First-principles data

MACE-MPA-0 (machine-learned potential) predicts that orthorhombic Au3Ca8Pd3Zn2 (space group Fmm2) has a bulk modulus B_0 of 42 GPa.

HSE gives the (11-20) surface of Pb4SSe2Te (space group R3m) (8.7 Å film) an electron affinity (EA) of 3.3 eV.

DFT-LDA gives monoclinic Cu4GeMg2S5Se3Si (space group Cm) an electron band mass of 0.18 mₑ.

MACE-MPA-0+D3(BJ) (machine-learned potential) predicts that triclinic CdMg3S2Se2Te4Zn4 (space group P1) has an E_f of -0.7 eV/atom.

r²SCAN gives a neutral missing platinum atom (site 1 of 2) in orthorhombic Fe2Pt3 (space group Fdd2) (in the platinum-rich limit, using a cell of 30 atoms) a ΔE_f of 1.3 eV.

BEEF-vdW predicts that the orthorhombic dititanium carbide (100) surface (space group Pnma) (slab thickness = 19.8 Å) (remark: doubtful: it includes the strain energy of another functional's geometry) has a γ_surf of 2.6 J/m^2.

GGA-PBEsol predicts that HgIn2PbI2Cl2 (space group Cm) has a m_h* (harmonic average over directions) of 0.478 mₑ and a ΔH_mix relative to HgIn2PbCl4 (C2/m) and HgIn2PbI4 (C2/m) of 8.256 meV/atom.

r²SCAN gives rhombohedral BeSeTeZn (space group R3m) a lattice parameter a of 4.008 Å and a c-axis length of 19.55 Å.

rVV10 gives a bromine dopant on a selenium site (site 3 of 4) in trigonal Pt5Se8Te2 (space group P-3m1) (1 out of 24) a near-Fermi-level density of states (DOS, window half-width ≈ 0.4 eV) of 0.343 states/eV per atom.

HSE gives neutral sulfur on the germanium site in tetragonal GeS5Sr4 (space group I4) (40-site supercell) an average outward displacement of the defect's nearest neighbors of -0.047 Å and a maximum atomic displacement in the host lattice of 0.411 Å.

TPSS predicts that the (010) surface of SrCO3 (space group P21/m) (7.6 Å film) has a theoretical bandgap energy of 4.1 eV.

PBEsol+DMFT gives a neutral Pd vacancy (site 2 of 4) in Zr2FePd9 (space group P4/mmm) (24-atom cell) a largest local d moment surviving at long times in the paramagnet of 2.960 Bohr magnetons and a max. d-shell μ_inst of 3.043 Bohr magnetons.

r²SCAN gives monoclinic BaNbO8P2 (space group C2/m) a near-Fermi-level density of states (DOS, window half-width ≈ 0.4 eV) of 0.432 states/eV per atom.

r²SCAN gives an isolated sheet of stannic selenide an electron affinity (EA) of 5.2 eV.

GGA-PBEsol gives rhombohedral GeLa8S3Se4 (space group R-3m) an E_f of -2.0 eV/atom.

r2SCAN+D3(BJ)-ATM predicts that the rhombohedral BiMgO3 (11-20) surface (space group R-3) (slab thickness = 5.6 Å) has a γ_surf of 0.7 J/m^2.

GGA-PBEsol predicts that a tungsten dopant on an indium site in Cu3Au-type InNi3 (1 out of 8) has a near-Fermi-level density of states (DOS, window half-width ≈ 0.4 eV) of 1.083 states/eV per atom, a DOS spin polarization near E_F of -11.56 %, a M_tot per cell of 2.22 Bohr magnetons and a largest single-site spin moment (m_max) of 0.108 Bohr magnetons.

r²SCAN predicts that a neutral Sc vacancy (site 1 of 3) in Sc2S3 (space group R-3) (30-atom cell) has an average outward displacement of the defect's nearest neighbors of 0.050 Å and a maximum atomic displacement in the host lattice of 0.278 Å.

r2SCAN+rVV10 predicts that a neutral missing cerium atom in tetragonal CeNi2Si2 (space group I4/mmm) (25-site supercell) has a near-Fermi-level density of states (DOS, window half-width ≈ 0.4 eV) of 1.382 states/eV per atom.

r²SCAN predicts that the monoclinic AuInTe2 (100) surface (space group P21) (slab thickness = 13.7 Å) (remark: doubtful: it includes the strain energy of another functional's geometry) has a γ_surf of 0.0 J/m^2.

r²SCAN gives neutral interstitial potassium in cubic potassium hexabromoiridate (space group Fm-3m) (36-site supercell) a near-Fermi-level density of states (DOS, window half-width ≈ 0.4 eV) of 0.692 states/eV per atom.

r²SCAN predicts that the tetragonal Hf4MoPd (101) surface (space group P4/mmm) (slab thickness = 9.4 Å) has a work function of 3.4 eV.

SevenNet-l3i5+D3(BJ) (machine-learned potential) predicts that rhombohedral BaNb2O8Sr2 (space group R3m) has a highest Gamma-point phonon wavenumber of the calculated cell of 880.5 cm^-1.

r²SCAN gives tetragonal Ga2LaY (space group P4/mmm) a lattice parameter a of 3.668 Å and a c-axis length of 7.340 Å.

r²SCAN gives tetragonal CsO4Rb2Tc (space group I-42m) a mean atomic volume of 22 Å³/atom.

SOGGA gives the monoclinic GaInSe3 (010) surface (space group Cc) (slab thickness = 6.0 Å) an electron affinity (EA) of 4.3 eV.

HSE gives a (010)-oriented slab of MoNbW2 (thickness t ≈ 9 Å (ordered-cell indices), Ta substitution at the outermost Mo sites) a near-Fermi-level density of states (DOS, window half-width ≈ 0.2 eV) of 0.492 states/eV per atom.

r²SCAN gives the tetragonal AsBaGePd2 (100) surface (space group I4/mmm) (slab thickness = 6.6 Å) (remark: doubtful) a near-Fermi-level density of states (DOS, window half-width ≈ 0.2 eV) of 0.517 states/eV per atom.

PBEsol+D3(BJ) gives a lead dopant on a gallium site (site 1 of 3) in trigonal AlAs2Ga (space group P3m1) (1 out of 12) (remark: doubtful) a M_tot per cell of 0.294 Bohr magnetons and a largest single-site spin moment (m_max) of 0.028 Bohr magnetons.

PET-MAD-S 1.6 (machine-learned potential) gives neutral tungsten on the scandium site in cubic O6Ra2ScW (space group Fm-3m) (relative to the pure elements, supercell of 40 atoms) a ΔE_f of 5.9 eV.

DFT-LDA predicts that the monoclinic NiS4V2 (010) surface (space group C2/m) (slab thickness = 6.3 Å) has a near-Fermi-level density of states (DOS, window half-width ≈ 0.2 eV) of 0.817 states/eV per atom.

PBE0 predicts that tetragonal DyGdO8V2 (space group I-4m2) has a magnetic moment per atom of 1.0 μB per atom.